Computed values

Formula, Space group, Theory, Average B nearest-neighbor distance [angstrom]
Al6As4BGaN4, P1, r2SCAN, 1.589